intermetallic Y$_{2}$Cu$_{4}$GaAl$_{3}$ in C222, no. 21, Si-for-Al substitution (4-fold site), 1/9 substitution by HSE12s => mean density of states in a window of roughly ±0.4 eV centred on E$_{F}$ 0.399 states/eV per atom
Cu$_{2}$SrAsSb (100) surface in P4/nmm, no. 129, 8.8 Å thick by r²SCAN => mean nearest-neighbour (NN) spacing 2.651 Å, distance between the top and bottom atomic planes of the slab 7.160 Å, minimum distance between any two atoms 2.481 Å